Computed values

crystal & functional & remark & result \\
\hline
tetragonal AgIn5Se8(001) contacted by cubic ScAl3(100) & r2SCAN+rVV10 with HSE06 band edges & this method failed a lab check: a barrier's change between two metals on one substrate & n-type Schottky barrier height 0.355 eV; p-type Schottky barrier height 0.826 eV \\
tetragonal SnO2(100)/α-Mg3Sb2(0001) heterojunction, fit 2 & r2SCAN+rVV10 with HSE06 band edges & - & VBO (SnO2 relative to Mg3Sb2) -3.41 eV; CBO (SnO2 relative to Mg3Sb2) -1.08 eV \\
cubic GaAs(110)/trirutile Bi2MgO6(110) heterojunction & r2SCAN+rVV10 with HSE06 band edges & - & VBO (GaAs relative to Bi2MgO6) 1.74 eV; CBO (GaAs relative to Bi2MgO6) 1.98 eV \\
monoclinic Li3TaO4(001)/monoclinic As2Se3(010) interface & r2SCAN+rVV10 & - & work of interfacial separation 0.371 J/m²; minimum distance across the interface d_min 2.78 Å; potential step due to the interface dipole 0.168 eV \\